DFT results

Calculations on TiNbSb (I4/mmm, No. 139) with DFT-r2SCAN yield a mass per unit volume of 7.443 g cm⁻³, a mean nearest-neighbor separation of 2.809 angstrom, a unit-cell parameter a of 4.033 angstrom, a unit-cell edge length c of 14.40 angstrom and a minimum nearest-neighbour distance for Nb of 2.852 angstrom.
Calculations on Rb₂LaInO₄ (P2/m, No. 10) (lattice fixed to that of Rb₂LaYO₄) with DFT-r2SCAN yield a mean nearest-neighbor separation of 2.485 angstrom and a mean distance between the indium site and the 6 closest atoms of 2.323 angstrom.